Task: estimate the vdW-DF2 result for MnFe5Pt2 in Pmmm (remark: doubtful: it relaxed to a cell whose proportions differ from the given one's by over 8%).
Answer: E_form 0.0 eV/atom

Task: estimate the rev-vdW-DF2 result for trigonal OsF6 in P-31m.
Answer: D(E) averaged from about 0.2 eV below to about 0.2 eV above E_F 0.915 states/eV per atom, spin polarization near the Fermi level 100 % and largest atomic spin magnetic moment 1.392 μB

Task: estimate the DFT (PBEsol) result for orthorhombic Zr2MnIr2ZnAl2 in Fmm2.
Answer: D(E) averaged from about 0.4 eV below to about 0.4 eV above E_F 0.536 states/eV per atom

Task: estimate the MACE-MPA-0 (machine-learned potential) result for tetragonal TaNb9 in P4/mmm (+2% biaxial strain in the (001) plane).
Answer: mean atomic volume 19 Å^3/atom

Q: What does rSCAN give for cubic Li4HF3 in Pm-3m (+0.75% uniaxial strain along [111])?
A: The electron effective mass is 1.22 m0.

Q: What does EAM (force field) give for monoclinic Co3PdNi2 in P2/m (remark: without LO-TO splitting)?
A: The highest optical phonon frequency at Γ is 298 1/cm.

Task: estimate the SevenNet-l3i5 (machine-learned potential) result for tetragonal Sr2Au3AlSi4 in P-4m2.
Answer: mean atomic volume 20 Å^3/atom

Task: estimate the DFT (PBEsol) result for orthorhombic Nb8Mo6FeNi in Fmmm (at 12 GPa).
Answer: D(E) averaged from about 0.4 eV below to about 0.4 eV above E_F 0.747 states/eV per atom

Q: What does DFT (PBEsol) give for orthorhombic NaSe in Cmce?
A: The directional harmonic mean hole mass ⟨1/m_h*⟩⁻¹ is 0.910 m0, the Voigt–Reuss–Hill shear modulus is 9.77 GPa, the Young's modulus (Voigt–Reuss–Hill average) is 25.50 GPa, the Poisson's ratio from the Hill-averaged bulk and shear moduli is 0.304 and the aggregate compressional wave velocity V_P is 3.098 km/s.

Q: What does rVV10 give for monoclinic AgSbS16F6 in C2/c (remark: without LO-TO splitting)?
A: The highest optical phonon frequency at Γ is 590 1/cm.

Task: estimate the PET-OMat-S (machine-learned potential) result for rhombohedral FeRh4Si2 in R-3m.
Answer: Voigt–Reuss–Hill shear modulus 79.44 GPa, Young's modulus (Voigt–Reuss–Hill average) 210.0 GPa, elastic stiffness c11 302.9 GPa, elastic stiffness c12 147.7 GPa, elastic stiffness c13 149.5 GPa and elastic stiffness c33 270.0 GPa

Q: What does TASK give for orthorhombic Al4ZrGeS10 in Amm2 (-1% biaxial strain in the (100) plane)?
A: The directional harmonic mean hole mass ⟨1/m_h*⟩⁻¹ is 0.587 m0.